Calculated properties

When N on Si's site with added H near the interface of pseudomorphic Si0.75Ge0.25 on Si(001) (0.3 Å into the Si0.75Ge0.25 from interface 1) is calculated with HSE06 (remark: one site in one model; the passivant doesn't stay bonded at the defect; not checked against measurements), the binding energy (positive if bound) relative to interstitial H 8.3 Å into the Si0.75Ge0.25 (Fermi level at the VBM of Si0.75Ge0.25) is 1.40 eV, the binding energy (positive if bound) relative to interstitial H 8.3 Å into the Si0.75Ge0.25 (Fermi level at mid-gap of Si0.75Ge0.25) is 1.89 eV and the binding energy (positive if bound) relative to interstitial H 8.3 Å into the Si0.75Ge0.25 (Fermi level at the CBM of Si0.75Ge0.25) is 1.11 eV.